Simulation summary

At the rev-vdW-DF2//r2SCAN+rVV10 level, the reaction AlCl3(g) → AlCl2* + Cl* (dissociative adsorption) at two neighbouring atoms of a step's edge (bare C and bare C) on stepped (0001) surface of 4H-SiC (bilayer step height), all other surface sites capped by H (2.62 nm² surface cell) (remark: r2SCAN+rVV10 missed its lab check on barriers; a higher saddle may lie on the way; a spin crossing wasn't calculated; the saddle covers only a later part of the step; the saddle covers only part of the step) shows a reverse reaction barrier of 0.09 eV.

At the r2SCAN level, Li incorporated on the Zn sublattice complexed with Li in an interstitial position in wurtzite ZnO (defect charge of 0) shows a q_Bader(O) for one atom 3.7 Å from the defect center of -1.29 e.

According to r2SCAN+rVV10, the band of the scissor of NH2 bonded to Si (the higher in wavenumber of 2 such; one mode per cell) at the reacting site after the step N-H* + N-Hf(NH2)3* → (N)2Hf(NH2)2* + NH3 (earlier: HfCl4 binds at N-H and loses Cl as HCl, then NH3 replaces the grafted group's Cl with NH2, releasing HCl (three times)) on (0001)-oriented β-Si3N4 with 6.0 NH2 and 6.0 NH surface species per nm² (cell area 1.5 nm²) (remark: not checked against measurements; the product may have lower forms) has an out-of-plane IR intensity per cell of 7.0 km/mol.

At the r2SCAN+rVV10 level, the reaction Si-O + HF → Si-F + H-O of one molecule with one Si-O bond in CaMgSi2O6 with an amorphous structure (single site picked for low TS energy, d(Si–O) = 1.62 Å, attacked Si coordination 4 O, leaving O coordination 1 Si + 2 Mg, angles to the bond at that O = 110°, 120°) (remark: a learned potential made the glass; other bonds change too; the attacked bond doesn't fully break) shows a ΔZPE of reaction (vs. free molecule + bare glass) of 0.12 eV.

According to CCSD(T)//ωB97X-D3(BJ), gaseous PMe2(tBu) (name: (tert-butyl)dimethylphosphine) has a vertical ionisation energy (VIE) of 8.28 eV.

According to r2SCAN+rVV10 on rescaled r2SCAN geometries, interstitial H in CoSi [P213] (most stable site, H next to 3 Co and 3 Si, H taken from H2 gas) (remark: not checked against measurements) has an energy of solution ΔE_sol (ZPE not included) of 0.84 eV and a ΔE_sol (with r2SCAN ZPE correction) of 0.92 eV.

At the HSE06 ΔSCF on r2SCAN+rVV10 geometries level, a surface O atom (bonded to Hf, and to Si of the adsorbate; accepting an H bond from O; level with the adsorbate-free surface's top heavy atom) beside the adsorbed product of the step O-Si(OEt)3* + H2O → O-Si(OH)(OEt)2* + EtOH (earlier: Si(OEt)4 binds at O-H and loses OEt as EtOH) on OH-terminated m-HfO2(-111) (terminal OH: 2.3 nm⁻², bridging OH: 2.3 nm⁻²) (surface concentration Γ = 0.76 nm⁻²) (remark: its lab check passed, but had no case like this; the product may have lower forms) shows a BE(O 1s) relative to E_vac of the surface prior to adsorption (single-line experimental calibration) of 535.24 eV and an oxygen 1s core-electron binding energy shift (ΔCEBE) from the same level in the substrate of 0.05 eV.

According to DD-RSH-CAM, Pt on Mg's site in MgZn3Se4 [P-43m] (an ordered alloy) has a d_min(Pt–Se), q = -2 of 2.42 angstrom and a magnitude of the Pt displacement from its lattice site for defect charge -2 of 0.71 angstrom.

According to a mean-field microkinetic model on optB88-vdW//rev-vdW-DF2 (worse than guessing on published processes), thermal atomic layer deposition of Cu on Cu(111) using Cu(hfac)(vtms) followed by Zn(C2H5)2 (doses: 10 Pa for 2 s then 100 Pa for 10 s, with 5 s purges, hfac: hexafluoroacetylacetonate, vtms: vinyltrimethylsilane, SiC5H12) (remark: this model missed its lab check; a ligand's loss in the gas isn't simulated, so a lack of growth or a window may be false; the model has no sink for the precursor's carbon, so any that stays limits growth; self-limited growth, with solid C favoured) has a net number of Cu atoms deposited per unit area per cycle at 100 °C of 8.6 atoms/nm², a net number of Cu atoms deposited per unit area per cycle at 200 °C of 6.9 atoms/nm², a net number of Cu atoms deposited per unit area per cycle at 300 °C of 4.5 atoms/nm² and a net number of Cu atoms deposited per unit area per cycle at 400 °C of 2.9 atoms/nm².

According to RPBE//r2SCAN+rVV10, the etch reaction GaF3(s) + 2 NH3(g) → GaF(NH2)2(g) + 2 HF(g) of GaF3 bulk phase [R-3c] (remark: only r2SCAN+rVV10 has a lab check's verdict) has an overall reaction energy, normalised to the number of atoms removed of 1.94 eV.

According to RPBE//rev-vdW-DF2, the reaction Ni(tmeda)Cl2* → NiCl2* + tmeda* on Ni/Si-terminated NiSi(111) precovered with 2.6 H per nm² (1.54 nm² cell, tmeda: tetramethylethylenediamine) (remark: the path may rise further; any barrier to entering the layer is left out; only an estimate, as no saddle converged; may be bound too weakly, as this method favours another spin) has a saddle-point energy with respect to the gaseous reactant of 0.14 eV.

At the HSE06 level, Si adatom on a freestanding 1T-phase SnS2 monolayer (remark: depends on the cell's size; the same atoms are lower as another defect; not checked against measurements) shows a formation energy when neutral (from diamond-structure Si) of 1.96 eV.

At the HISS + transition-state theory with a kT/h prefactor level, a threefold-coordinated Ge atom with one dangling bond and three Ge neighbours, near the interface between GeO2 and Ge(001) (1.5 Å into the Ge from interface 2, total charge -1, reaction: Ge-H + H in a bond of the channel → bare Ge + H2) (remark: one path at one site in one model; the bonds that change differ from those named; may include a change elsewhere in the stack; the products have a lower arrangement; not checked against measurements) shows a common logarithm of the zero-point-corrected back-reaction rate in s⁻¹ at 125 °C of -5.3 and a common logarithm of the zero-point-corrected back-reaction rate in s⁻¹ at 400 °C of 2.4.

At the HSE06 ΔSCF on r2SCAN geometries level, an O atom (of a hydroxyl; neighbours In at 2.25 Å (which has 6 O), In at 2.27 Å (6 O), In at 2.28 Å (6 O); H at 0.983 Å; 0.98 Å from the defect) at interstitial H (charge +1; as a hydroxyl; nearest metals In at 2.8 Å, In at 2.9 Å, In at 2.9 Å, In at 3.0 Å and In at 3.0 Å) in a-In–Ga–Zn–O with cation ratio In:Ga:Zn = 10:1:1 (remark: a learned potential made the glass; includes a lasting rearrangement of the glass; without the cell's charged background, about 0.2 eV higher per unit of positive charge) shows an O 1s core-level binding energy shift relative to the O average in the defect-free film of 1.21 eV.

At the PBEsol ΔSCF on r2SCAN+rVV10 geometries level, a C atom (bonded to 3 H and N; one of 6 alike) of intact adsorbed SiH(NMe2)3 on clean (100) facet of the cubic polymorph of TaN (distorted structure) (surface concentration Γ = 0.65 nm⁻²) (remark: its lab check passed, but had no case like this; the thin slab distorts; the surface is metastable, as it has a lower form; the slab is probably too thin, so it may be 0.4 eV off; the hole is probably overscreened in this small cell; a charge-transfer final state, so the main line may lie higher) shows a C 1s core-level binding energy relative to E_F (calibrated against one experimental peak) of 286.93 eV.

According to PBEsol, diffusion of the pair of substitutional Cu and a vacancy on Si sites in bulk C11b WSi2 (remark: not checked against measurements) has a barrier to migration of 0.65 eV.

At the r2SCAN+rVV10//rev-vdW-DF2 level, decomposition of AlH(CH3)* to AlH* + CH3* on D0₂₃-structured (I4/mmm) ZrAl3(110) with Al termination (remark: this method puts whole depositions too far uphill) shows a reaction energy relative to isolated adsorbed species, without coadsorbate interactions of 0.42 eV.

At the PBEsol level, the band of the torsion of OH bonded to Hf (one mode per cell) at the reacting site before the step Hf-O-H* + TiCl4 → Hf-O-TiCl3* + HCl (earlier: HfCl4 binds at O-H and loses Cl as HCl, then H2O replaces the grafted group's Cl with OH, releasing HCl (three times)) on α-cristobalite SiO2(101) with a single-silanol density of 4.9 nm⁻² (cell area 1.6 nm²) (remark: such values missed their lab check in r2SCAN+rVV10; less sure, as it couples to atoms that were held) shows a ν̃_harm of 419 1/cm.

At the HSE06 level, Ag incorporated on the Ge sublattice in zinc-blende Ge0.5Si0.5 [#216] (ordered host, defect in charge state -1) (remark: rough, as its electronic state depends on the k-points; the force constants are rough) shows a smallest eigenvalue of the on-site force-constant matrix of Ag of 5.7 eV/Å², an intermediate principal on-site spring constant k_mid of silver of 10.2 eV/Å² and an on-site IFC of Ag (stiffest axis) of 10.4 eV/Å².

At the optB88-vdW//rev-vdW-DF2 level, Zr(cyclo[CCHCHCHCH])CpCl2 adsorbed on Si-terminated ZrSi2(021) (axes c < a < b) (remark: the same calculation in rev-vdW-DF2 missed its lab check) shows a formation energy relative to Zr(s), CH4(g), HCl(g) and H2(g) of 4.77 eV.

According to TASK on r2SCAN geometries, Zn-doped AlAs (F-43m, 6.25% of Al sites substituted, 1.4×10²¹ cm⁻³) (periodically repeated neutral dopants, lattice constants fixed at the undoped r2SCAN values, no SOC) (remark: the same calculation in HSE06 missed its lab check) has an optical effective mass of holes m*_opt of 0.569 m0 and a ħω_p of 1.82 eV.

According to harmonic transition-state theory on optB88-vdW//rev-vdW-DF2, the reaction SiH3SiH2SiH2* → SiH2SiH2* + SiH3* on Co/Si-terminated CoSi2(110) (remark: the same calculation in rev-vdW-DF2 missed its lab check on barriers; the barrier may be far too high, as the path may not begin at the reactant's lowest pose; no saddle, as the path falls straight to the products) has a log10 of the reverse rate constant in s⁻¹ at 300 °C, per site at unit coverages of 1.4.

At the r2SCAN level, Be substituting for Ta in amorphous Ta39Al14N47 (averaged over sites) (remark: not checked against measurements; a learned potential made the glass; only 1 site gave a value; sites were chosen for an easy hop of the host's atom) shows a binding energy of the solute–V_Ta pair at neighbouring sites (positive = bound) of 0.02 eV and a Q − Q_self for the vacancy hop, with Ta as the self-diffusing atom (barrier difference less binding) of -1.65 eV.

According to r2SCAN+rVV10//rev-vdW-DF2, the reaction SiH4* → SiH3* + H* on Si-terminated PtSi(011) (axes b < a < c) precovered with 3.8 CH3 per nm² (1.58 nm² cell) (remark: not checked against measurements) has a reaction energy relative to isolated adsorbed species, without coadsorbate interactions of -1.53 eV.